DFT results

Within harmonic transition-state theory on RPBE//rev-vdW-DF2, loss of a C atom from CCC* to the Mo(110) surface, leaving C2* + C* is found to have a decadic logarithm of the forward rate coefficient in s⁻¹ at 200 °C of 3.9, a decadic logarithm of the forward rate coefficient in s⁻¹ at 300 °C of 5.5, a decadic logarithm of the forward rate coefficient in s⁻¹ at 400 °C of 6.7 and a log10 k_b (s⁻¹ per site, unit coverages) at 300 °C of -0.6.
the reaction Ru(C2H5)(CO)2* → Ru(CO)2* + C2H5* on Ru(10-11) was studied in harmonic transition-state theory on r2SCAN+rVV10//rev-vdW-DF2 (remark: the same calculation in rev-vdW-DF2 missed its lab check on barriers; the barrier may be far too high, as the path may not begin at the reactant's lowest pose), where its decadic logarithm of the forward rate coefficient in s⁻¹ at 200 °C equals 7.5, its decadic logarithm of the forward rate coefficient in s⁻¹ at 300 °C equals 8.5, its decadic logarithm of the forward rate coefficient in s⁻¹ at 400 °C equals 9.3 and its log10 k_b (s⁻¹ per site, unit coverages) at 300 °C equals 5.5.